DFT results

tetragonal Ca1 Pb4 Se4 Te1 (I4/m)
functional: PBEsol
energy of mixing from CaPb4Te5 and CaPb4Se5 in the I4/m structure: 15.28 meV/atom

tetragonal Ca2 Cu4 Ge3 Zn1 (P-4m2), gallium-for-zinc substitution, substitution level 1/4
functional: r²SCAN
substitution energy: -0.29 eV

Sr3Cu4As4 (P-3m1), neutral Cu vacancy (3-fold site), 33-atom cell, from the pure elements
functional: SOGGA
remark: doubtful: it includes the strain energy of another functional's geometry
defect formation energy: 0.71 eV

Hf2S (P-3m1), Mo substituting for Hf, 1 in 18
functional: HSE06
density of states within about 0.4 eV of the Fermi level: 0.341 states/eV per atom